Simulation summary

DFT (r2SCAN) predicts that C10N20Sr4Zr3 (space group #17) (window: 1800 2500) has a strongest IR peak position (1800–2500 cm⁻¹) of 2067 1/cm, a maximum IR mode intensity (1800–2500 cm⁻¹) of 32508 km/mol per formula unit, an integrated infrared intensity per unit volume over the 1800–2500 cm⁻¹ region of 98.96 km/mol per Å³, a relative contribution of the most intense infrared peak in the range 1800–2500 cm⁻¹ to the total intensity of the whole spectrum of 41 % and a highest zone-centre vibrational wavenumber excluding the longitudinal-optical (LO) shift of 2244 1/cm.